First-principles data

formula & system & method & remark & static energy of sublimation ΔE$_{sub}$, phonons and molecular vibrations excluded [kJ mol⁻¹] & ΔH$_{sub}$(298 K) estimated as ΔE$_{static}$ − 2RT [kJ mol⁻¹] \\
\hline
crystalline Fe(C$_{11}$H$_{18}$NS)(C$_{5}$H$_{5}$) & molecular crystal, SG P21/c, 4 f.u./primitive cell, disordered structure treated as ordered & r2SCAN+rVV10//rev-vdW-DF2 & the same calculation in rev-vdW-DF2 missed its lab check on differences between like compounds & 125.5 & 120.6 \\
sublimation 1/2 Ga2(CH2SiMe3)4(OiPr)2(s) → GaC11H29OSi2(g) (CH2SiMe3 has SMILES C[Si](C)(C)[CH2-]) & molecular crystal, space group P$\bar{1}$, Z = 2 in the primitive cell, hypothetical structure based on the In analogue & r2SCAN-D4//rev-vdW-DF2 & the same calculation in rev-vdW-DF2 missed its lab check on differences between like compounds & 161.8 & 156.8 \\